ZrCp(NMe2)3 adsorbed on bare Ni(111), associative (non-dissociative) adsorption at 1.20 nm⁻² by rev-vdW-DF2 → shortest bond from adsorbate N to surface Ni 2.06 Å
N2 adsorbed on bare NiSi(010), in the setting Pnma, whose b is the shortest axis, coverage 0.89 per nm², intact by rev-vdW-DF2 (remark: may include a relaxation of the slab itself; the thin slab distorts; the surface is metastable, as it has a lower form) → shortest bond from adsorbate N to surface Ni 1.88 Å
SiH3N(C(CH3)(NCH(CH3)2))(CH(CH3)2) adsorbed on Ni-terminated δ-Ni2Si(100) (axes b < a < c) by rev-vdW-DF2 → shortest N–Ni bond length between adsorbate and surface 1.99 Å, shortest Si–Ni bond length between adsorbate and surface 2.25 Å, shortest H–Ni bond length between adsorbate and surface 1.55 Å, largest C-C bond length inside the adsorbate 1.53 Å, longest C-N bond length in the adsorbate 1.50 Å, N–Si bond length in the adsorbate 1.79 Å